Sr4ZnRe2O12 in R-3m | r2SCAN + spin-orbit coupling | valence spin splitting: 0.00 meV | valence spin splitting coefficient α: 0.00 eV Å | conduction spin splitting: 0.00 meV | conduction spin splitting coefficient α: 0.00 eV Å
Mn<sub>2</sub>N (dimanganese nitride) in C2/m | r²SCAN | largest spin moment within a sphere: 3.14 μB; vs expt.: Mn2N (orthorhombic, Pbcn): ordered moment 1.6 μB (for Mn, 120 K)
HoP in Fm-3m | r²SCAN | bulk modulus: 94 GPa
CuZr<sub>3</sub> in Cmcm | r²SCAN | field gradient Vzz (Cu): 4.94 ×10²¹ V/m² | field gradient's asymmetry (Cu): 0.17 | quadrupole coupling size (Cu): 26.3 MHz | highest NQR line (Cu): 13.2 MHz
Al<sub>4</sub>Ga<sub>3</sub>AuBa<sub>2</sub> in P-4m2 | r²SCAN | permittivity at 633 nm (ε1): 2.0 | permittivity at 633 nm (ε2): 27
Al<sub>5</sub>Au<sub>3</sub>Ba<sub>2</sub> in Ibam | r²SCAN | mean Bader basin volume (Ba): 25.4 Å³ | mean Bader basin volume (Au): 34.1 Å³ | mean Bader basin volume (Al): 15.1 Å³
CoNiCuGa in F-43m | r²SCAN | magnetic moment: 0.00 μB per atom
Mg3Zn2Ga9 in Immm | r²SCAN | resistivity times mean free path along worst axis: 15.5 ×10⁻¹⁶ Ω m²